We ran DFT-PBE on Mn5Fe3As4 (P-42m) and found that its maximum local magnetic moment is 3.17 Bohr magnetons, its μ0M is 0.00 T, its unsigned degree of spin polarisation at EF is 0.0 % and its energy of the lowest non-ferromagnetic order relative to the ferromagnetic state is -71 meV per magnetic atom. We ran r2SCAN+rVV10 on trigonal Pt3Te4 (No. 164) and found that its theoretical density is 10.52 g/cm^3, its decomposition energy (negative if stable) is 24 meV atom⁻¹, its cohesion energy is 4.44 eV/atom and its DOS at the Fermi level is 0.30 per eV per atom. We ran r2SCAN fit to orders, mean field on cubic MgCr2Te4 (No. 227) and found that its TC^MFA (total-energy mapping) is 339 K. When orthorhombic Rb2AlS2I (No. 40) is calculated with HSEsol, the mean atomic volume is 37.3 A^3/atom. We ran r2SCAN+rVV10 on monoclinic Mn2TiO6 (No. 6) and found that its maximum local magnetic moment is 2.52 Bohr magnetons, its μ0M is 0.00 T and its energy of the lowest non-ferromagnetic order relative to the ferromagnetic state is -28 meV per magnetic atom. When cubic MnOsIrGa (No. 216) is calculated with DFT (r2SCAN), the calculated electronic band gap is 0.00 eV. We ran r2SCAN+U on monoclinic Ca2MnOsO6 (No. 14) and found that its mean atomic volume is 11.4 A^3/atom. We ran DFT-PBE on tetragonal Ti2V3N2H4 (No. 139) and found that its mean atomic volume is 8.3 A^3/atom.